{"formula": "GaInO7Zn4", "sg": "P63/mmc, No. 194", "xc": "r²SCAN", "⟨V_Bader⟩(Zn) [Å^3]": 10.5, "⟨V_Bader⟩(In) [Å^3]": 11.7, "⟨V_Bader⟩(Ga) [Å^3]": 7.8, "⟨V_Bader⟩(O) [Å^3]": 13.0}
{"formula": "GeN2Sr", "sg": "I-42d, No. 122", "xc": "r²SCAN", "⟨V_Bader⟩(Sr) [Å^3]": 16.7, "⟨V_Bader⟩(Ge) [Å^3]": 9.3, "⟨V_Bader⟩(N) [Å^3]": 15.6}
{"formula": "Ta2Cr3Ga", "sg": "R-3m", "xc": "r²SCAN", "⟨V_Bader⟩(Ta) [Å^3]": 15.8, "⟨V_Bader⟩(Cr) [Å^3]": 12.5, "⟨V_Bader⟩(Ga) [Å^3]": 14.3}
{"formula": "BiOSbSe2", "sg": "P4/nmm, No. 129", "xc": "r²SCAN+rVV10", "⟨V_Bader⟩(Bi) [Å^3]": 19.3, "⟨V_Bader⟩(Sb) [Å^3]": 22.8, "⟨V_Bader⟩(O) [Å^3]": 12.3, "⟨V_Bader⟩(Se) [Å^3]": 29.9}
{"formula": "Ba5In3Sr", "sg": "P63/mcm, No. 193", "xc": "r²SCAN", "⟨V_Bader⟩(Ba) [Å^3]": 34.7, "⟨V_Bader⟩(Sr) [Å^3]": 27.4, "⟨V_Bader⟩(In) [Å^3]": 60.3}
{"formula": "Mg8Pd", "sg": "I4/mmm", "xc": "r²SCAN", "⟨V_Bader⟩(Mg) [Å^3]": 14.9, "⟨V_Bader⟩(Pd) [Å^3]": 55.9}
{"formula": "BaBiCuSe3", "sg": "P21/m, No. 11", "xc": "r²SCAN+rVV10", "⟨V_Bader⟩(Ba) [Å^3]": 27.1, "⟨V_Bader⟩(Bi) [Å^3]": 22.9, "⟨V_Bader⟩(Cu) [Å^3]": 14.1, "⟨V_Bader⟩(Se) [Å^3]": 33.4}
{"formula": "B3Ni10Ti", "sg": "Fm-3m, No. 225", "xc": "r²SCAN", "⟨V_Bader⟩(Ti) [Å^3]": 9.2, "⟨V_Bader⟩(Ni) [Å^3]": 10.8, "⟨V_Bader⟩(B) [Å^3]": 7.2}
{"formula": "H2MnS2", "sg": "C2/m, No. 12", "xc": "r²SCAN+rVV10", "⟨V_Bader⟩(Mn) [Å^3]": 8.8, "⟨V_Bader⟩(H) [Å^3]": 10.2, "⟨V_Bader⟩(S) [Å^3]": 25.2}
{"formula": "CaPu2S6Tl3", "sg": "C2/m, No. 12", "xc": "r²SCAN+rVV10", "⟨V_Bader⟩(Tl) [Å^3]": 29.9, "⟨V_Bader⟩(Ca) [Å^3]": 13.5, "⟨V_Bader⟩(Pu) [Å^3]": 19.6, "⟨V_Bader⟩(S) [Å^3]": 29.0}
{"formula": "F6RaTc", "sg": "R-3m, No. 166", "xc": "r²SCAN", "⟨V_Bader⟩(Ra) [Å^3]": 29.8, "⟨V_Bader⟩(Tc) [Å^3]": 10.3, "⟨V_Bader⟩(F) [Å^3]": 14.6}
{"formula": "BaSr2Zn2", "sg": "C2/m", "xc": "r²SCAN", "⟨V_Bader⟩(Ba) [Å^3]": 40.6, "⟨V_Bader⟩(Sr) [Å^3]": 37.2, "⟨V_Bader⟩(Zn) [Å^3]": 39.3}
{"formula": "VMoPt4", "sg": "P4/mmm", "xc": "r²SCAN", "⟨V_Bader⟩(V) [Å^3]": 9.4, "⟨V_Bader⟩(Mo) [Å^3]": 12.4, "⟨V_Bader⟩(Pt) [Å^3]": 16.9}
{"formula": "Ag5AuZn6", "sg": "Cmmm", "xc": "r²SCAN", "⟨V_Bader⟩(Ag) [Å^3]": 17.7, "⟨V_Bader⟩(Au) [Å^3]": 20.8, "⟨V_Bader⟩(Zn) [Å^3]": 12.8}
{"formula": "LaRh2B", "sg": "P6222", "xc": "r²SCAN", "⟨V_Bader⟩(La) [Å^3]": 19.6, "⟨V_Bader⟩(Rh) [Å^3]": 18.8, "⟨V_Bader⟩(B) [Å^3]": 9.2}
{"formula": "NaH2F3", "sg": "Pnma", "xc": "r²SCAN", "⟨V_Bader⟩(Na) [Å^3]": 8.1, "⟨V_Bader⟩(H) [Å^3]": 0.9, "⟨V_Bader⟩(F) [Å^3]": 18.3}
{"formula": "FFeO3Te", "sg": "P21/c, No. 14", "xc": "r²SCAN+U", "⟨V_Bader⟩(Fe) [Å^3]": 7.6, "⟨V_Bader⟩(Te) [Å^3]": 17.0, "⟨V_Bader⟩(O) [Å^3]": 14.4, "⟨V_Bader⟩(F) [Å^3]": 12.9}
{"formula": "K2BeSnSe4", "sg": "I-4", "xc": "r²SCAN+rVV10", "⟨V_Bader⟩(K) [Å^3]": 21.9, "⟨V_Bader⟩(Be) [Å^3]": 2.5, "⟨V_Bader⟩(Sn) [Å^3]": 21.3, "⟨V_Bader⟩(Se) [Å^3]": 38.7}
{"formula": "NbFe4Si2", "sg": "P42/mnm", "xc": "r²SCAN", "⟨V_Bader⟩(Nb) [Å^3]": 14.6, "⟨V_Bader⟩(Fe) [Å^3]": 11.4, "⟨V_Bader⟩(Si) [Å^3]": 14.5}
{"formula": "ordered Ge0.5Si0.5O2", "sg": "P3121, No. 152", "xc": "r²SCAN", "⟨V_Bader⟩(Ge) [Å^3]": 7.5, "⟨V_Bader⟩(Si) [Å^3]": 2.8, "⟨V_Bader⟩(O) [Å^3]": 17.0}
{"formula": "B6V2Zr", "sg": "P6/mmm, No. 191", "xc": "r²SCAN", "⟨V_Bader⟩(Zr) [Å^3]": 10.7, "⟨V_Bader⟩(V) [Å^3]": 8.9, "⟨V_Bader⟩(B) [Å^3]": 8.4}
{"formula": "ordered Hf0.5Zr1.5Ir", "sg": "Pmc21, No. 26", "xc": "r²SCAN", "⟨V_Bader⟩(Hf) [Å^3]": 16.0, "⟨V_Bader⟩(Zr) [Å^3]": 15.0, "⟨V_Bader⟩(Ir) [Å^3]": 30.7}
{"formula": "C14H10Cl4", "sg": "P21", "xc": "r²SCAN+rVV10", "⟨V_Bader⟩(C) [Å^3]": 10.3, "⟨V_Bader⟩(H) [Å^3]": 6.3, "⟨V_Bader⟩(Cl) [Å^3]": 29.1}
{"formula": "C10H12AgN3O6", "sg": "P-1", "xc": "r²SCAN+rVV10", "⟨V_Bader⟩(Ag) [Å^3]": 21.1, "⟨V_Bader⟩(C) [Å^3]": 9.7, "⟨V_Bader⟩(O) [Å^3]": 16.5, "⟨V_Bader⟩(N) [Å^3]": 10.1, "⟨V_Bader⟩(H) [Å^3]": 4.6}